Calculated properties

| compound | space group | theory | result |
|---|---|---|---|
| TlAgMnCl6 (thallium silver manganese chloride) | P312 | r2SCAN+U+rVV10 | me* (∥ ab) 0.32 m_0; me*[001] 0.30 m_0 |
| SrCF | C2/m | r²SCAN | me* (4° from [100]) 0.56 m_0; me*[010] 1.1 m_0; electron m* at 4° relative to the a–b plane normal 1.7 m_0 |
| BaPuF5 (barium plutonium fluoride) | P4/mmm | r²SCAN | me*[001] 15 m_0 |
| C6 Fe1 Mn1 N6 Rb2 | R-3m | r²SCAN | me* (∥ ab) 5.2 m_0 |
| ZnSnSbP | I212121 | r2SCAN+rVV10 | me*[010] 0.060 m_0; electron effective mass along [100] 0.074 m_0; me*[001] 0.083 m_0 |
| CsLaSe4 (cesium lanthanum selenide) | P4/nbm | r2SCAN+rVV10 | me* (∥ ab) 0.38 m_0; me*[001] 2.6 m_0 |
| CsScGe2Br8 | P-3 | r2SCAN+rVV10 | me* (∥ ab) 2.5 m_0; me*[001] 20 m_0 |
| Cs2PdSe2 | Immm | r2SCAN+rVV10 | me*[010] 0.90 m_0; electron effective mass along [100] 0.96 m_0; me*[001] 6.0 m_0 |
| NaGdPo2 | R-3m | r2SCAN+rVV10 | me* (∥ ab) 0.52 m_0; me*[001] 0.86 m_0 |
| Br1 I1 Pa1 | C2/m | r2SCAN+rVV10 | me*[010] 3.3 m_0; electron m* at 9° relative to the a–b plane normal 7.3 m_0; me* (9° from [100]) 41 m_0 |
| La2MgPdO6 (lanthanum magnesium palladium oxide) | P2_1/c | r²SCAN | me*[010] 1.8 m_0; me* (⊥ ab) 1.9 m_0; electron effective mass along [100] 2.2 m_0 |
| Cs2Cd2S3 (cesium cadmium sulfide) | C2/m | r2SCAN+rVV10 | me* (9° from [100]) 0.26 m_0; me*[010] 0.28 m_0; electron m* at 9° relative to the a–b plane normal 0.43 m_0 |